CNH* → NH* + C* on Si-terminated PtSi(011) (b < a < c setting) by harmonic transition-state theory on RPBE//rev-vdW-DF2 (remark: the surface itself rearranges) => decadic logarithm of the forward rate coefficient in s⁻¹ at 200 °C -15.1, decadic logarithm of the forward rate coefficient in s⁻¹ at 300 °C -10.5, decadic logarithm of the forward rate coefficient in s⁻¹ at 400 °C -7.2, log10 of the reverse rate constant in s⁻¹ at 300 °C, per site at unit coverages 0.7
bare Cu(111), HfCl4 adsorbed on a full inhibitor layer of butanethiol (bound by BuSH → C4H9S* + ½ H2; 6.1 per nm²), 1.48 nm² cell by rev-vdW-DF2//r2SCAN+rVV10 (remark: not checked against measurements) => energy change on adsorption of the intact molecule (negative if bound) -0.29 eV
molybdenum (Mo) (Im-3m, no. 229), stretched along [211], otherwise unconstrained by DFT (r2SCAN) => volumetric strain at a tensile strain of 1% 0.4 %, volumetric strain at a tensile strain of 2.5% 0.9 %, volumetric strain at a tensile strain of 5% 1.9 %, volumetric strain at a tensile strain of 7.5% 2.9 %, volumetric strain at a tensile strain of 10% 3.8 %, volumetric strain at a tensile strain of 12.5% 4.7 %
bare TiN(100) surface, reaction [C6H5N]H* + MoF6 → [C6H5N]MoF5* + HF at a full inhibitor layer of aniline (bound by aniline → C6H6N* + ½ H2; 4.5 per nm²), slab cell with a surface area of 1.78 nm² by r2SCAN+rVV10 (remark: not checked against measurements) => energy of the adsorbed products relative to the separated reactants -0.38 eV, overall energy change of reaction from isolated reactants to isolated products -0.66 eV
BPd2 (Pnnm, no. 58) by TASK (remark: not checked against measurements) => ballistic conductance per unit area across the (111) plane 0.565 ×10¹⁵ S/m², ⟨G/A⟩ in the ballistic limit, averaged over all plane normals 0.634 ×10¹⁵ S/m²
sixth transition state in the aqueous cleavage of the Si-N bond of Si(NH2)2(OH)-NHSiH3 (a cluster model of silicon nitride) by water (helped by acetic acid), 3 further explicit waters, etchant at 1 mol/L, associative path; at this point: 2 H transfers by B3LYP-D4/C-PCM => length of the Si–N bond to the leaving group 1.892 Å, magnitude of the unstable-mode frequency 1108 cm-1
reaction TaCp(CO)4* → TaCp(CO)3* + CO* on Al-terminated Al3Ta(110) by optB88-vdW//rev-vdW-DF2 (remark: the same calculation in rev-vdW-DF2 missed its lab check) => transition-state energy relative to the adsorbed reactant 0.21 eV, ETS − E(gas-phase reactant) -0.68 eV
a-InGaZnO (In:Ga:Zn = 1:3:2), Zn atom (bonded to 5 O; 3.72 Å from the defect) at interstitial H (charge -1; as H on metal; nearest metals Zn at 1.6 Å, Ga at 1.8 Å, Zn at 2.8 Å, Zn at 2.9 Å and Ga at 2.9 Å) by HSE06 on r2SCAN geometries (remark: such values missed their lab check; a learned potential made the glass; usually not the lowest form at this charge) => ⁶⁷Zn C_Q -9.6 MHz
Ru(0001), with a quarter layer of O in hcp hollows (2×2), surface Ru atom (bonded to 9 Ru, and to N of the adsorbate; 1.2 Å below the adsorbate-free surface's top heavy atom) beside the adsorbed product of the step NH3 → NH2* + H* (NH3 dissociates at a bond to H), coverage 0.99 per nm² by RPBE ΔSCF on r2SCAN+rVV10 geometries (remark: the product may have lower forms) => Ru 3d5/2 XPS peak position on a Fermi-referenced binding-energy scale calibrated with one measured line 279.80 eV, Ru 3d5/2 binding energy shift relative to the substrate peak -0.19 eV
amorphous SiO2 surface bearing 4.1 OH groups per nm², reaction O-[C3H9Si]* + Ru(EtCp)2 → O-Ru(EtCp)* + [C3H9Si]EtCp (Ru(EtCp)2 = bis(ethylcyclopentadienyl)ruthenium) at a full inhibitor layer of (diethylamino)trimethylsilane (bound by SiMe3(NEt2) + H* → SiC3H9* + C4H11N; 2.8 per nm²), less one molecule per cell,, surface cell area 1.45 nm², p = 10 Pa by transition-state theory on r2SCAN+rVV10 (remark: not checked against measurements; a higher saddle may lie on the way; from a constrained structure, not a true saddle; one patch of a glass that a learned potential made; the slab has a lower form; with estimated vibrations) => log10 of the pre-exponential factor for the reaction from the adsorbed state in s⁻¹ at 250 °C 11.1, log10 of the forward rate constant from the adsorbed state (s⁻¹) at 250 °C -26.7
moly disilicide (MoSi2) (I4/mmm, no. 139), P substituting for Mo in an off-center position by RPBE + defect scattering theory (remark: not checked against measurements; only the initial slope, as a whole at.% may add far less) => direction-averaged residual resistivity per atomic percent in the dilute limit 158 μΩ cm per at.%
bare α-Al2O3(0001), surface Al atom (bonded to 3 O, and to O of the adsorbate; 0.5 Å above the adsorbate-free surface's top heavy atom) beside intact adsorbed CO2, coverage 0.73 per nm² by PBEsol ΔSCF on r2SCAN+rVV10 geometries => Al 2p3/2 binding energy shift relative to the substrate peak 1.00 eV
ruthenium monoaluminide (RuAl) (Pm-3m, no. 221), (6 -1 1) surface plane, unreconstructed, vicinal to Al-ended (100), third lowest-energy edge termination in PBEsol at midway chemical potentials, whose least coordinated atom is Al with 7 neighbours, with 1 fewer Al atom per period than the crystal and its terraces would have by DFT-PBEsol (remark: not checked against measurements) => work function 3.85 eV
oxidation of a model Si(100) site by H2O2 in water (Si-Si bond of SiH(OH)-Si, edge of a Si10 cage with H caps), 3 more waters included explicitly, 1 mol dm⁻³ etchant, oxidation proceeds stepwise by ωB97M-V/SMD//B3LYP-D4 (remark: this method missed its lab check) => Gibbs energy change ΔG for forming the prereaction complex from the separated reactants at 25 °C 22.6 kJ mol⁻¹, relative free energy ΔG of the adduct IM1 at 25 °C (separated reactants taken as zero) 71.9 kJ mol⁻¹, Gibbs free energy change from the isolated reactants to the second transition state (hydrogen transfer) at 25 °C 77.6 kJ mol⁻¹, ΔG of the second intermediate vs. separated reactants (adduct, 25 °C) 70.6 kJ mol⁻¹, Gibbs energy of the third transition state relative to the separated reactants (Si-O forms, Si-Si breaks, O-O breaks and 3 H transfers, 25 °C) 84.6 kJ/mol, relative free energy of the product complex (PC) at 25 °C, with the sum of the isolated reactants set to zero -484.7 kJ mol⁻¹
diamond cubic Si (Fd-3m), Mn on Si's site, charge -1, spin 2, about Cs symmetry, nucleus: Mn with 4 Si at 2.43 to 2.47 Å, part of the defect and with the most spin by DD-PBE0 on HSE06 geometries (remark: may be spin-contaminated) => integrated spin magnetization in the atom's Voronoi volume 4.014 electrons
interstitial H near the interface of Si3N4 on the polar faces of GaN, 5.4 Å into the GaN from interface 2, the N face, (000-1), of GaN against Si3N4, bonded to 1 Ga + 1 N at charge +1, bonded to 3 Ga at charge -1, Fermi level at the VBM of GaN, against H2 molecules by HISS (remark: one site in one model; not checked against measurements) => formation energy of the defect with charge q = +1 -1.03 eV, formation energy of the defect with charge q = -1 5.35 eV